1. interstitial carbon near the interfaces of SiO2 on the polar basal faces of 4H-SiC, 2.1 Å into the amorphous SiO2 from interface 1, the Si face, (0001), of 4H-SiC against SiO2, bonded to 1 O at charge +2, bonded to 1 H + 1 O + 1 Si at charge -1: HISS (remark: one site in one model; the defect moves or rebonds away from this site; the same calculation in HSE06 missed its lab check) spacing of the (q/q−1) and (q+1/q) charge transition levels, U_eff = ε(q/q−1) − ε(q+1/q), at q = 0 3.44 eV